Simulation summary

zinc-blende gallium phosphide, Sn_Ga, charge +1, no free-carrier scattering, 1e20 defects/cm³ by HSE06 (partly with r²SCAN force constants) + T-matrix and Boltzmann transport (remark: the same calculation in r2SCAN missed its lab check on dopants that give free carriers; the defect's scattering is probably a little low) -> mean phonon-defect scattering rate at 0.5 THz (force-constant perturbation only) 0.00044 ns⁻¹, mean phonon-defect scattering rate at 1 THz (force-constant perturbation only) 0.0092 ns⁻¹, mean phonon-defect scattering rate at 1.5 THz (force-constant perturbation only) 0.063 ns⁻¹, mean phonon-defect scattering rate at 2 THz (force-constant perturbation only) 0.29 ns⁻¹, mean phonon-defect scattering rate at 3 THz (force-constant perturbation only) 6.7 ns⁻¹
the reaction CH2NH2* → CH2* + NH2* on Al/Ni-terminated NiAl(110) by harmonic transition-state theory on rev-vdW-DF2 (remark: this method missed its lab check on barriers) -> base-10 logarithm of the forward reaction rate constant in s⁻¹ at 200 °C 2.0, base-10 logarithm of the forward reaction rate constant in s⁻¹ at 300 °C 4.1, base-10 logarithm of the forward reaction rate constant in s⁻¹ at 400 °C 5.5, base-10 logarithm of the per-site reverse rate constant in s⁻¹ at 300 °C and unit coverages 3.9
SiCl2SiCl3 adsorbed on Si-terminated CoSi2(111) precovered with 2.0 Co(Cp) per nm², 1.49 nm² cell by r²SCAN+rVV10//rev-vdW-DF2 (remark: the same calculation in rev-vdW-DF2 missed its lab check on clean surfaces) -> formation energy taking HCl(g), SiH4(g) and H2(g) as reference states -5.84 eV
near-interfacial H_i defect in an a-HfO2/a-Al2O3 stack, 4.5 Å into the amorphous HfO2 from interface 2, bonded to 1 O at charge +1, bonded to 2 Hf at charge -1, Fermi level at the VBM of amorphous HfO2, against H2 molecules by DFT (r2SCAN) (remark: one site in one model; the H stays a proton, with its electrons on the stack's own atoms; not checked against measurements) -> E_form(q = 0) 1.83 eV
reactant complex of the gas-phase ligand exchange Ir(MeCp)(chd) + AlH3 → IrH(chd) + AlH2(MeCp), singlet; chd: 1,3-cyclohexadiene by r²SCAN-D4//ωB97X-D3(BJ) (remark: not checked against measurements) -> relative enthalpy at 298 K (vs. separated reactants) -57.9 kJ mol⁻¹
clean Ru(0001), dicarbonyl(cyclopentadienyl)(ethyl)ruthenium adsorbed on a full inhibitor layer of butanethiol (bound by BuSH → C4H9S* + ½ H2; 5.7 per nm²), less one molecule per cell,, 1.57 nm² cell by r²SCAN+rVV10 -> minimum molecule–inhibitor H–H distance 2.20 Å, h(Ru) of the precursor above the uppermost heavy atom of the unperturbed layer 1.8 Å, net Bader charge on the adsorbed molecule -0.01 e
vanadium in Im-3m, N_i, under 1 bar of N2, if no compound forms by PBEsol on rescaled r²SCAN geometries (remark: the same calculation in r2SCAN missed its lab check on heats of solution; run without spin, though r2SCAN would give the crystal moments; beyond the dilute limit, so only a formal value) -> log₁₀ ceq (dissolved N atoms per host atom, T = 100 °C) 39.4, log₁₀ ceq (dissolved N atoms per host atom, T = 400 °C) 20.0, log₁₀ ceq (dissolved N atoms per host atom, T = 800 °C) 11.1
InGaZnO4 in P2/m, Hf on In's site next to a vacancy of Ga, Ga and Zn ordered in rows, charge -1, spin 1/2, on the In site with 6 O at a mean 2.19 Å, about C1 symmetry, nucleus: Zn with 4 O at 1.95 to 2.00 Å, 1.96 Å from the atom with the most spin, the lower in isotropic coupling's size of 2 such by PBEsol on HSE06 geometries -> quadrupole coupling constant of ⁶⁷Zn 9.91 MHz, N↑ − N↓ in the atom's Voronoi cell 0.020 electrons
amorphous Si3N4 with 4.3 NH2 and 4.3 NH per nm², etch step (*N)2(*NH)SiF + H2O(g) → (*N)(*NH)SiF(OH) + *NH (H2O breaking the Si-N back bond (to *N)), at the Si that starts bonded to F at 1.61, N at 1.70, N at 1.78 and N at 1.82 Å, whose 1.82 Å bond breaks, 1.16 nm² cell by HSE06-D3(BJ)//r²SCAN+rVV10 (remark: its edge-sharing tetrahedra may be unusually reactive; one patch of a glass that a learned potential made; one site of one small amorphous model; the surface is metastable, as it has a lower form) -> theoretical thin-slab band gap including surface states with the products adsorbed 4.69 eV
gas-phase ion-pair formation e⁻ + GeMe3Cl → GeMe2Cl⁺ + CH3⁻ + e⁻ by PBE0-D3(BJ)//ωB97X-D3(BJ) (remark: not checked against measurements) -> minimum energy thermochemically required for the reaction at 0 K 10.31 eV
boron nitride in F-43m, Ru_i diffusion, path: the lowest for long-range travel, charge +1 by DFT-PBEsol (remark: a rival form or path lies close; not checked against measurements) -> lowest principal value of the elastic dipole difference, saddle point minus orientation-averaged ground state (positive = expansive) -24.5 eV, intermediate principal component of the activation elastic dipole, saddle point minus orientation-averaged ground state (positive if it expands the crystal) 1.2 eV, highest principal value of the activation elastic dipole tensor (saddle point minus orientation-averaged ground state, positive for expansion) 13.1 eV
Pca2_1 HfO2 (001) slab in vacuum (6 cation layers), polar axis c, 1×2 cell, with 1 × (OH⁻ added on the positive face and H⁺ added on the negative face) per 52 Å² cell by HSE06 on r²SCAN+rVV10 geometries (remark: not checked against measurements; includes the effect of the field from its faces' net charge; rough, as the bare film leaves this phase) -> ΔE per surface charge pair added by H2O uptake, vs. the bare slab (negative if favorable) 0.717 eV